Computed values

Within PET-OMat-S (machine-learned potential), the (101) surface of ScTi2Ga4 in I4/mmm (4.2 Å film) is found to have a surface energy of 1.28 J m⁻².
Within HSE06, a neutral vacancy on the lanthanum sublattice (8-fold site) in La-Au-Al compound La3Au8Al3 in #2 (28-atom cell, from the pure elements) (remark: doubtful: it includes the strain energy of another functional's geometry) is found to have a formation energy E_f of 3.48 eV.
An antimony-for-zinc substitution in Cd3ZnSSe3 in #38 (1 in 4) was studied in BEEF-vdW (remark: doubtful: it includes the strain energy of another functional's geometry), where its substitutional energy equals 2.46 eV.
Within LDA, lanthanum yttrium aluminum oxide (LaY2AlO6) in #146 (remark: doubtful: it includes the strain energy of another functional's geometry) is found to have a formation energy of -3.69 eV atom⁻¹.